Calculated properties

With LDA, we obtain for the (100) facet of beta-NaFeO2-type ZnGeN2 (d_slab = 10.8 Å) a surface energy of 2.0 J/m2.
In experiments on Al2O3 (phase not stated), the mean surface energy is 0.905 J/m² (polycrystal). With PBEsol, we obtain for the (11-20) facet of rhombohedral Al2O3 (R3m) (d_slab = 10.6 Å) (remark: doubtful: it includes the strain energy of another functional's geometry) a surface energy of 1.6 J/m2.
Calculations on the (110) facet of NaCl-type TlI (d_slab = 15.1 Å) with PET-MAD-S 1.6 (machine-learned potential) yield a surface energy of 0.2 J/m2.
Calculations on the (010) facet of orthorhombic Cu2Pt (Immm) (d_slab = 9.2 Å) with MACE-MPA-0 (machine-learned potential) yield a surface energy of 1.6 J/m2.
Calculations on the (10-10) facet of 6H-ZnS (d_slab = 4.4 Å) with r²SCAN yield a surface energy of 0.9 J/m2.
Calculations on the (110) facet of tetragonal LiBO2 (d_slab = 4.5 Å) with PBEsol+D3 (remark: doubtful: it includes the strain energy of another functional's geometry) yield a surface energy of 1.3 J/m2.
Calculations on the (010) facet of monoclinic MoW2GeSi5 (Cm) (d_slab = 4.6 Å) with PET-MAD-S 1.6 (machine-learned potential) yield a surface energy of 2.1 J/m2.
Calculations on the (11-20) facet of CuPt-ordered InP0.5As0.5 (d_slab = 8.4 Å) with PBEsol yield a surface energy of 0.6 J/m2.